{"compound": "KNaLiSb", "space_group": "R3m", "method": "PBEsol", "volume [Å³/atom]": 32}
{"compound": "V₅Sn", "space_group": "Cmmm, no. 65", "method": "r2SCAN+SOC", "density of states within about 0.2 eV of the Fermi level [states/eV per atom]": 0.863}